## Li2Ca3Mg2Al2N6 [P21/c]
r²SCAN+rVV10 results
modulus of rigidity (G): 92 GPa
Young's modulus: 219 GPa

## Ta3Ir12Ge2 [P21/m]
r²SCAN results
calculated energy band gap: 0.00 eV

## NbTc4Ge2 [P42/mnm]
r²SCAN results
atomic volume: 15.4 A^3/atom

## CeNbRu2 [P4/mmm]
r²SCAN results
largest atom-resolved magnetic moment: 0.46 μB
μ0M: 0.10 T
magnitude of the spin polarization at the Fermi level: 19 %
energy by which FM order is favored over the best competing order: 7 meV per magnetic atom